crystal & system & theory & remark & core-level C 1s binding-energy shift (relative to C bonded to 3 H and C in gaseous Et2S) [eV] \\
\hline
silanol-terminated SiO₂ (α-cristobalite, (101) face) with 4.9 single ≡Si–OH sites per nm² & C atom (in a molecule with no bond to the surface; bonded to 3 H and C; one of 2 alike) of intact adsorbed Et2S, adsorbed at an areal density of 0.61/nm² & HSE06 ΔSCF on r2SCAN+rVV10 geometries & not checked against measurements & -0.45 \\